Calculated properties

Task: estimate the G0W0 with spin-orbit coupling result for AgC2O2 (space group P21/c).
Answer: theoretical bandgap 3.16 eV

Task: estimate the HSE06 result for Ir1 Te4 Y1 (space group Pnma, orthorhombic).
Answer: theoretical bandgap 0.54 eV

Task: estimate the r2SCAN result for SrBe2WN4 (space group P31c).
Answer: theoretical bandgap 2.60 eV

Q: What does r2SCAN give for As2 Cu1 Li4 Na1 (space group Cc, monoclinic)?
A: The theoretical bandgap is 0.42 eV.